Simulation summary

When Mn4FeSb5 (C2221) is calculated with r²SCAN, the largest atomic moment is 3.82 μB, the magnetisation is 0.96 T, the size of the spin polarisation at Fermi level is 1 % and the lead of parallel spins over the best other order is 36 meV per magnetic atom. We ran r²SCAN on RbCrH2O (R-3m) and found that its largest atomic moment is 2.03 μB, its magnetisation is 0.00 T and its lead of parallel spins over the best other order is -354.1 meV per magnetic atom. When CaVHO2 (I4/mcm) is calculated with r²SCAN, the largest atomic moment is 1.21 μB, the magnetisation is 0.00 T and the lead of parallel spins over the best other order is -170 meV per magnetic atom. When Eu2PO3N (P-3m1) is calculated with r²SCAN+rVV10, the largest atomic moment is 6.83 μB, the magnetisation is 1.64 T, the size of the spin polarisation at Fermi level is 100 % and the lead of parallel spins over the best other order is 8 meV per magnetic atom.